La2TiZnAs2O2 (space group P-4m2, tetragonal) by r2SCAN meta-GGA → average QTAIM atomic volume of La 20.1 Å^3, average QTAIM atomic volume of Ti 12.3 Å^3, average QTAIM atomic volume of Zn 15.7 Å^3, average QTAIM atomic volume of As 29.8 Å^3, average QTAIM atomic volume of O 13.5 Å^3
RbPrHP3O10 (space group P-1, triclinic) by r2SCAN meta-GGA → average QTAIM atomic volume of Rb 27.2 Å^3, average QTAIM atomic volume of Pr 16.6 Å^3, average QTAIM atomic volume of H 1.4 Å^3, average QTAIM atomic volume of P 2.9 Å^3, average QTAIM atomic volume of O 16.7 Å^3
SrTi2As2O (space group P4/mmm, tetragonal) by r2SCAN meta-GGA → average QTAIM atomic volume of Sr 20.0 Å^3, average QTAIM atomic volume of Ti 9.9 Å^3, average QTAIM atomic volume of As 31.5 Å^3, average QTAIM atomic volume of O 12.2 Å^3
Zr2PtAl2 (space group P4/mbm, tetragonal) by r2SCAN meta-GGA → average QTAIM atomic volume of Zr 16.1 Å^3, average QTAIM atomic volume of Pt 33.1 Å^3, average QTAIM atomic volume of Al 13.0 Å^3
Cu3SbSe4 (space group Pmn21, orthorhombic) by r2SCAN meta-GGA → average QTAIM atomic volume of Cu 15.1 Å^3, average QTAIM atomic volume of Sb 24.1 Å^3, average QTAIM atomic volume of Se 27.8 Å^3
Sr3Pd2Au2Ge4 (space group Immm) by r2SCAN meta-GGA → average QTAIM atomic volume of Sr 19.0 Å^3, average QTAIM atomic volume of Pd 21.1 Å^3, average QTAIM atomic volume of Au 30.5 Å^3, average QTAIM atomic volume of Ge 22.4 Å^3
C7H2Cl3N (space group P21/c, monoclinic) by r2SCAN+rVV10 → average QTAIM atomic volume of C 10.5 Å^3, average QTAIM atomic volume of H 6.3 Å^3, average QTAIM atomic volume of N 16.9 Å^3, average QTAIM atomic volume of Cl 29.9 Å^3
Na2Tl2OsO6 (space group C2/m, monoclinic) by r2SCAN meta-GGA → average QTAIM atomic volume of Na 8.2 Å^3, average QTAIM atomic volume of Tl 25.6 Å^3, average QTAIM atomic volume of Os 9.2 Å^3, average QTAIM atomic volume of O 15.1 Å^3
Mg6Rh (space group Cmcm, orthorhombic) by r2SCAN meta-GGA → average QTAIM atomic volume of Mg 11.0 Å^3, average QTAIM atomic volume of Rh 64.1 Å^3
LaMg2Ag3 (space group P4/mmm, tetragonal) by r2SCAN meta-GGA → average QTAIM atomic volume of La 24.1 Å^3, average QTAIM atomic volume of Mg 6.5 Å^3, average QTAIM atomic volume of Ag 29.2 Å^3
MgIr2Sn (space group Fm-3m, cubic) by r2SCAN meta-GGA → average QTAIM atomic volume of Mg 4.8 Å^3, average QTAIM atomic volume of Ir 21.8 Å^3, average QTAIM atomic volume of Sn 14.3 Å^3
Ra2AmF8 (space group C2/m) by r2SCAN meta-GGA → average QTAIM atomic volume of Ra 26.0 Å^3, average QTAIM atomic volume of Am 15.3 Å^3, average QTAIM atomic volume of F 14.4 Å^3